DFT results

H/Si(110) at 1 ML coverage (one H atop each surface Si), band of the Si-H stretch of SiH bonded to three Si (12 modes per cell), simulation cell of 1.3 nm²; DFT (PBEsol); harmonic wavenumber (intensity-weighted mean) 2081 cm-1
α-cristobalite SiO2(101) with 4.9 single silanols per nm², band of the antisymmetric C-H stretch of CH3 bonded to In (4 modes per cell) at the reacting site after the step O-H* + InMe3 → O-InMe2* + CH4, 1.6 nm² cell; DFT (PBEsol) (remark: such values missed their lab check in r2SCAN+rVV10; the product may have lower forms); harmonic wavenumber (intensity-weighted mean) 3074 cm-1